Calculated properties

We ran r2SCAN on HSE06 geometries on C(i) in α-aluminum(III) oxide (charge +1, spin 1/2, about C1 symmetry, nucleus: Al with 6 O at 1.82 to 2.11 Å, 2.77 Å from the atom with the most spin) (remark: this charge is never the stable one) and found that its quadrupole coupling eQVzz/h of ²⁷Al is 5.02 MHz and its net spin on the atom (in its Voronoi cell) is 0.007 electrons.